First-principles data

- phenacite-type Ge3N4 (0001) surface, film thickness 7.7 Å: PBE+D3(BJ) EA 5.17 eV
- Au2O3 [Fdd2], Cl substituting for O (2-fold site), 1 in 18: TPSS (remark: doubtful: it includes the strain energy of another functional's geometry) substitution energy E_sub 1.05 eV
- monoclinic Mg3ZnCd2Te6 [Cm]: r²SCAN shortest nearest-neighbor distance 2.664 angstrom
- wurtzite ZnO (10-10) surface [P6_3mc], film thickness 14.2 Å: Tersoff (force field) surface energy per unit area 0.59 J m⁻²
- monoclinic WGeSi [C2/m], neutral V_Si, 36 atoms per supercell: GGA-PBEsol electronic DOS in a window of about ±0.4 eV centered on the Fermi energy 0.306 states/eV per atom
- trigonal Mg3Zn2CdS3Se3 [P31m]: GGA-PBE mh* (harmonic average over directions) 0.357 mₑ
- orthorhombic Sc3RuC4 (100) surface [Immm], film thickness 6.6 Å: GGA-PBEsol workfunction 3.50 eV
- tetragonal CdHfAs2O8 [I-4m2]: MACE-MPA-0 (machine-learned potential) formation energy -1.93 eV/atom
- monoclinic Te5Se (100) surface [C2], film thickness 17.5 Å: LDA (remark: doubtful: it includes the strain energy of another functional's geometry) surface energy per unit area 0.72 J m⁻²
- trigonal Ga2BAl3N6 [P31m]: HSE calculated largest Eg near the Fermi energy 4.786 eV, calculated HOMO-LUMO energy gap ΔEHL 4.786 eV
- alpha′-Ga2S3 (010) surface [Cc], film thickness 6.4 Å: HSE06@PBE calculated direct gap Eg,dir 3.152 eV; vs experimental value: bulk Ga2S3 (Cc): band gap = 3.2 eV
- B4P3N, sheet: GGA-PBE ionisation energy 5.27 eV
- rhombohedral MgZn3O4 (11-20) surface [R-3m], film thickness 7.6 Å: GGA-PBE mean nearest-neighbour (NN) spacing 2.052 angstrom, geometric slab thickness excluding atomic radii 5.989 angstrom, shortest nearest-neighbor distance 2.006 angstrom
- orthorhombic GeS, nanosheet, 1-layer: rev-vdW-DF2 cleaving energy 0.50 J m⁻²
- trigonal InGaAlP3 [P3m1]: MACE-MPA-0 (machine-learned potential) wavenumber of the lowest-lying optical phonon at the Brillouin zone centre (negative if imaginary) 61.02 cm-1
- tetragonal PbSn4Se5 (100) surface [I4/mmm], film thickness 4.3 Å: LDA EA 3.89 eV